With r²SCAN, we obtain for Ba₄GaTaO₈ (space group #65) a Ba root mean square displacement (1D RMSD) at 0 K of 0.035 Å, a Ga root mean square displacement (1D RMSD) at 0 K of 0.038 Å, a Ta root mean square displacement (1D RMSD) at 0 K of 0.027 Å and an O root mean square displacement (1D RMSD) at 0 K of 0.059 Å.
Calculations on Cd₃O₂S (space group #9) with r²SCAN (remark: signs depend on the cell's orientation) yield an e31 of 0.40 C/m², an e32 of 0.42 C/m², an e33 of -0.82 C/m² and an e35 of -0.02 C/m².
Calculations on Sr3Ag2Fe2O5Se2 (space group I4/mmm) (at 300 K) with r²SCAN yield a median free path ℓ of the phonons that carry heat of 1.5 nm, a median speed of heat-carrying phonons of 2.5 km s⁻¹ and a κ-weighted median phonon relaxation time of 0.66 ps.
With r2SCAN+rVV10 and r2SCAN, we obtain for NaSrAs (space group #189) a highest electromechanical coupling k² in the thickness-shear mode of 0.3 %, a thin-film piezo coefficient e31f (max.) of 0.12 C/m² and a maximum energy harvesting figure of merit of 0.11 GPa.
Calculations on p-type transport in Tl₄GeS₄ (space group #9) with HSE06+SOC yield a thermopower S with 1e+18 carriers/cm³ at 600 K of 715 μV/K, a thermopower S with 1e+19 carriers/cm³ at 600 K of 517 μV/K, a thermopower S with 1e+20 carriers/cm³ at 600 K of 318 μV/K and a thermopower S with 1e+21 carriers/cm³ at 600 K of 113 μV/K.
Calculations on Ta₂Te₃ (space group #12) with r2SCAN+rVV10 (remark: without LO-TO splitting) yield a top zone-centre optical mode of 219 cm^-1.
With r2SCAN and r2SCAN+rVV10, we obtain for Ba₂LaAlS₅ (space group #36) a largest electro-optic tensor element r_ij of 2.08 pm/V, a maximum electro-optic figure of merit n³r of 21.9 pm/V and a maximum electro-optic figure of merit n³r/ε (ε along the field) of 1.97 pm/V.
Calculations on p-type transport in HfGe₂O₆ (space group #15) with HSE06+SOC yield a max. power factor/τ (T = 300 K) of 11 ×10¹⁰ W/(m K² s), a max. power factor/τ (T = 600 K) of 16 ×10¹⁰ W/(m K² s) and a max. power factor/τ (T = 900 K) of 17 ×10¹⁰ W/(m K² s).
Calculations on conduction electrons in Pb₃Mg₃(TeO₆)(PO₄)₂ (space group #150) with r2SCAN+SOC yield a thermopower S with 1e+18 carriers/cm³ at 600 K of -519 μV/K, a thermopower S with 1e+19 carriers/cm³ at 600 K of -322 μV/K, a thermopower S with 1e+20 carriers/cm³ at 600 K of -143 μV/K and a thermopower S with 1e+21 carriers/cm³ at 600 K of -28 μV/K.
Calculations on CdSiN₂ (space group #33) (at 600 K) with r²SCAN yield a κ_lat (a axis) of 10 W m-1 K-1, a κ_L along b of 11 W m-1 K-1 and a κ_ph ∥ c of 12 W m-1 K-1.
With r²SCAN, we obtain for Nb₅Al₂C₃ (space group #166) a room-temperature resistivity of 29.0 uOhm cm.
Calculations on TlDyS₂ (space group #166) with r2SCAN and r2SCAN+rVV10 yield a static dielectric constant of 21.9.